Formula; Case; Theory; Remark; Transition-state Ru–C bond length for the bond being broken [Å]; net atomic Bader charges summed over the adsorbate in the transition state [e]; ZPE correction to the forward barrier [eV]
reaction Ru(CH2CHCHCH)(PhEt)* → Ru(PhEt)* + CH2CHCHCH* on Ru(10-11); PhEt: ethylbenzene; rev-vdW-DF2; "the saddle has no imaginary mode on a rigid slab; the barrier may be too low, as DFT didn't follow the whole path"; 2.85; -0.80; -0.02